Calculated properties

According to r2SCAN+rVV10, Fm-3m NaBr(100) on P21/c As2Se3(010) has a work of separation of 0.252 J/m², a shortest distance across of 3.12 Å and an interface dipole of -0.0918 eV.

According to r2SCAN+rVV10, hexagonal Hf5Ge3(10-10) deposited on tetragonal AgInS2(110) (remark: this method failed a lab check: work of separation) has a work of separation of 2.73 J/m².

According to r2SCAN+rVV10 with HSE06 band edges, Fd-3m C(110) on F-43m NbFeSb(110), fit 2 has a valence offset (film less substrate) of -0.209 eV and a conduction offset (film less substrate) of 3.84 eV.

At the r2SCAN+rVV10 with HSE06 band edges level, cubic PdCu3(100) deposited on hexagonal AlN(11-20) (remark: this method failed a lab check: a barrier's change between two metals on one substrate) shows an electron barrier of 3.01 eV and a hole barrier of 2.63 eV.